{"compound": "Hf₃TaSiGe", "space_group": "Aem2", "method": "DFT-PBEsol", "calculated bandgap [eV]": 0.00}
{"compound": "LaCuGa₃", "space_group": "I4mm", "method": "WC", "density of electronic states g(E) within roughly 0.2 eV on either side of the Fermi level [states/eV per atom]": 0.313}
{"compound": "GeC", "space_group": "P3m1", "method": "DFT-r2SCAN", "CBM effective mass [m₀]": 0.45}
{"compound": "YFeGa", "space_group": "P4/nmm", "system": "ε_biax = -2% in the (110) plane", "method": "DFT-r2SCAN", "volume [A^3/atom]": 18.2}